an O vacancy near the interface of SiO<sub>2</sub> on 4H-SiC, polar (0001)/(000-1) faces (3.5 Å into the amorphous SiO2 from interface 1, the Si face, (0001), of 4H-SiC against SiO2, total charge 0, reaction: Si-Si + a free H atom → Si• + H-Si, or a bridge of H) was studied in HSE06 hybrid DFT (remark: one path at one site in one model; the products have a lower arrangement; not checked against measurements), where its final-state energy relative to the neutral site and a free H atom equals -1.65 eV.